## Zr3S4 (Cmmm)
r²SCAN results
volume per atom: 20 Å³/atom